Calculated properties

formula	symmetry	case	theory	remark	result
Ba7SrTi8O24	I4mm, tetragonal	substitutional Y on the Ti site (YTi)	r2SCAN, against HSE06's band edges	-	defect's acceptor level, above the valence-band top 0.38 eV; defect's deepest level, from the nearer band edge 0.38 eV
WMo3Se8	P-6m2	V on W's site	r2SCAN+rVV10, against HSE06's band edges	-	defect's acceptor level, above the valence-band top 0.12 eV; defect's deepest level, from the nearer band edge 0.12 eV
GaAlSb2	R3m, rhombohedral	substitutional Mg on the Ga site (MgGa)	a hydrogen-like model (on r2SCAN's band mass)	a hydrogen-like estimate	defect's acceptor level, above the valence-band top 0.03 eV; defect's deepest level, from the nearer band edge 0.03 eV
MgCdSn2As4	I-4, tetragonal	substitutional Ag on the Cd site (AgCd)	r2SCAN+rVV10, against HSE06's band edges	-	defect's acceptor level, above the valence-band top 0.09 eV; defect's deepest level, from the nearer band edge 0.09 eV
SnGeTe2	Pm	Bi on Te's site	a hydrogen-like model (on r2SCAN+rVV10's band mass)	a hydrogen-like estimate	defect's acceptor level, above the valence-band top 0.00 eV; defect's deepest level, from the nearer band edge 0.00 eV
InGa7Sb8	F-43m	Cr on Ga's site	r2SCAN+rVV10, against HSE06's band edges	-	defect's acceptor level, above the valence-band top 0.38 eV; defect's deepest level, from the nearer band edge 0.23 eV
Li8TaNb7O24	R3, rhombohedral	substitutional Hf on the Nb site (HfNb)	r2SCAN, against HSE06's band edges	-	defect's acceptor level, above the valence-band top 1.06 eV; defect's deepest level, from the nearer band edge 1.06 eV; peak of the defect's emission 2.67 eV; defect's classical barrier to capture 1.37 eV
Ag2CdSiSe3S	Cm, monoclinic	substitutional Al on the Si site (AlSi)	a hydrogen-like model (on r2SCAN+rVV10's band mass)	a hydrogen-like estimate	defect's acceptor level, above the valence-band top 0.11 eV; defect's deepest level, from the nearer band edge 0.11 eV
Zn3BeS4	R3m, rhombohedral	substitutional Ag on the Zn site (AgZn)	r2SCAN, against HSE06's band edges	-	defect's acceptor level, above the valence-band top 1.03 eV; defect's deepest level, from the nearer band edge 1.03 eV
SiO2	Cm	Al on Si's site	r2SCAN, against HSE06's band edges	-	defect's acceptor level, above the valence-band top 3.09 eV; defect's deepest level, from the nearer band edge 3.09 eV
MgCdSe2	P-4m2, tetragonal	substitutional Na on the Cd site (NaCd)	r2SCAN+rVV10, against HSE06's band edges	-	defect's acceptor level, above the valence-band top 0.67 eV; defect's deepest level, from the nearer band edge 0.67 eV; peak of the defect's emission 1.40 eV; defect's classical barrier to capture 1.17 eV
HgZn3S4	Pmn21, orthorhombic	substitutional Ag on the Zn site (AgZn)	r2SCAN, against HSE06's band edges	-	defect's acceptor level, above the valence-band top 0.71 eV; defect's deepest level, from the nearer band edge 0.71 eV
HgBeTe2	I-42d, tetragonal	substitutional As on the Te site (AsTe)	a hydrogen-like model (on r2SCAN+rVV10's band mass)	a hydrogen-like estimate	defect's acceptor level, above the valence-band top 0.02 eV; defect's deepest level, from the nearer band edge 0.02 eV
AgHgPO4	Fdd2	Si on P's site	r2SCAN, against HSE06's band edges	-	defect's acceptor level, above the valence-band top 1.02 eV; defect's deepest level, from the nearer band edge 0.86 eV
δ-GaSe	P63mc	Pd on Ga's site	r2SCAN+rVV10, against HSE06's band edges	-	defect's acceptor level, above the valence-band top 0.35 eV; defect's deepest level, from the nearer band edge 0.49 eV
InAl3P4	P-43m, cubic	substitutional Mg on the In site (MgIn)	a hydrogen-like model (on r2SCAN's band mass)	a hydrogen-like estimate	defect's acceptor level, above the valence-band top 0.14 eV; defect's deepest level, from the nearer band edge 0.14 eV
Ag2Ga2Se3S	C2	P on S's site	r2SCAN, against HSE06's band edges	-	defect's acceptor level, above the valence-band top 0.86 eV; peak of the defect's emission 0.72 eV; defect's classical barrier to capture 0.93 eV
orthorhombic GeS	Pnma	Ag on Ge's site	r2SCAN+rVV10, against HSE06's band edges	-	defect's acceptor level, above the valence-band top 0.09 eV; defect's deepest level, from the nearer band edge 0.15 eV; peak of the defect's emission 1.16 eV; defect's classical barrier to capture 1.25 eV
YSc3O6	P21/m, monoclinic	substitutional Cd on the Sc site (CdSc)	r2SCAN, against HSE06's band edges	-	defect's acceptor level, above the valence-band top 0.57 eV; defect's deepest level, from the nearer band edge 0.57 eV
β-In2S3	-	substitutional Mn on the In site (MnIn)	r2SCAN, against HSE06's band edges	-	defect's acceptor level, above the valence-band top 1.51 eV
beta-InSe	-	substitutional Cu on the In site (CuIn)	r2SCAN+rVV10, against HSE06's band edges	-	defect's acceptor level, above the valence-band top 0.54 eV; defect's deepest level, from the nearer band edge 0.54 eV; peak of the defect's emission 0.35 eV; defect's classical barrier to capture 0.10 eV
Ag2In2Se3S	C2, monoclinic	substitutional Ni on the In site (NiIn)	r2SCAN+rVV10, against HSE06's band edges	-	defect's acceptor level, above the valence-band top 0.68 eV; defect's deepest level, from the nearer band edge 0.49 eV
CdBeTe2	Pna21, orthorhombic	substitutional As on the Te site (AsTe)	r2SCAN+rVV10, against HSE06's band edges	-	defect's acceptor level, above the valence-band top 0.44 eV; defect's deepest level, from the nearer band edge 0.44 eV
MgCd2ZnSe4	I-4, tetragonal	substitutional Na on the Cd site (NaCd)	r2SCAN+rVV10, against HSE06's band edges	-	defect's acceptor level, above the valence-band top 0.44 eV; defect's deepest level, from the nearer band edge 0.44 eV